harmonic transition-state theory on rev-vdW-DF2 run on CHCHO(a) → HCO(a) + CH(a) on the iridium (100) surface (remark: this method missed its lab check on barriers) finished: log10 of the rate constant of the forward reaction in s⁻¹ at 200 °C = 3.1, log10 of the rate constant of the forward reaction in s⁻¹ at 300 °C = 4.8, log10 of the rate constant of the forward reaction in s⁻¹ at 400 °C = 6.1, log10 of the reverse reaction rate per site in s⁻¹ at unit coverages and 300 °C = -1.4
harmonic transition-state theory on r²SCAN+rVV10//rev-vdW-DF2 run on Ru(CH2CHCHCH2)(CO)3* → Ru(CH2CHCHCH2)(CO)2* + CO* on Ru(0001) precovered with 10.1 H atoms/nm², 1.59 nm² cell (remark: the same calculation in rev-vdW-DF2 missed its lab check on clean surfaces' barriers; a ligand is bound by another atom than usual; the search may have missed a lower arrangement of the layer; may be too fast, as any rise to the separated fragments isn't counted) finished: log10 of the rate constant of the forward reaction in s⁻¹ at 200 °C = 8.4, log10 of the rate constant of the forward reaction in s⁻¹ at 300 °C = 9.2, log10 of the rate constant of the forward reaction in s⁻¹ at 400 °C = 9.8
harmonic transition-state theory on RPBE//rev-vdW-DF2 run on CCO* → C2* + O* on Rh(211) precovered with 3.7 CHC/nm², 1.07 nm² cell (remark: the barrier may be too high, as the path starts above the reactants' lowest state; the layer rearranges into a higher form than its reference, and a lower one may exist) finished: log10 of the rate constant of the forward reaction in s⁻¹ at 200 °C = -18.3, log10 of the rate constant of the forward reaction in s⁻¹ at 300 °C = -13.0, log10 of the rate constant of the forward reaction in s⁻¹ at 400 °C = -9.3, log10 of the reverse reaction rate per site in s⁻¹ at unit coverages and 300 °C = 0.3
harmonic transition-state theory on RPBE//rev-vdW-DF2 run on reaction AlH3(N(CH3)3)* → AlH3* + N(CH3)3* on Al-terminated RuAl(100) precovered with 1.9 dmbd per nm², 1.61 nm² cell, dmbd: 2,3-dimethylbutadiene (remark: only an estimate, as no saddle converged; may be too fast, as any rise to the separated fragments isn't counted) finished: log10 of the rate constant of the forward reaction in s⁻¹ at 200 °C = 9.1, log10 of the rate constant of the forward reaction in s⁻¹ at 300 °C = 10.0, log10 of the rate constant of the forward reaction in s⁻¹ at 400 °C = 10.6, log10(reaction probability per collision from the gas) at 300 °C, site blocking by the layer ignored = -0.8
harmonic transition-state theory on optB88-vdW//rev-vdW-DF2 run on the reaction Al(CH3CH(CH2)CH3)(CH2CHCH2)* → Al(CH2CHCH2)* + CH3CH(CH2)CH3* on Al-terminated NiAl(100) (remark: the same calculation in rev-vdW-DF2 missed its lab check on barriers) finished: log10 of the rate constant of the forward reaction in s⁻¹ at 200 °C = 1.7, log10 of the rate constant of the forward reaction in s⁻¹ at 300 °C = 3.5, log10 of the rate constant of the forward reaction in s⁻¹ at 400 °C = 4.8, log10 of the reverse reaction rate per site in s⁻¹ at unit coverages and 300 °C = 1.7
harmonic transition-state theory on r²SCAN+rVV10//rev-vdW-DF2 run on reaction Mo(CH2CHCH2)Cp(CO)2* + O* → Mo(CH2CHCH2)Cp(CO)* + CO2* on Mo(110) precovered with 9.1 O per nm², 1.75 nm² cell (remark: the same calculation in rev-vdW-DF2 missed its lab check on clean surfaces' barriers; the barrier may be too high, as the path starts above the reactants' lowest state; a lower path, on which other bonds change too, may exist; no saddle, and the path may rise further; may be too fast, as any rise to the separated fragments isn't counted) finished: log10 of the forward rate constant in s⁻¹ at 200 °C, per site at unit coverages = -7.5, log10 of the forward rate constant in s⁻¹ at 300 °C, per site at unit coverages = -3.8, log10 of the forward rate constant in s⁻¹ at 400 °C, per site at unit coverages = -1.2